Computed values

the Sc2Te (100) surface (No. 62) (Te termination above Sc) was studied in r2SCAN meta-GGA, where its γ_surf equals 0.80 J/m2.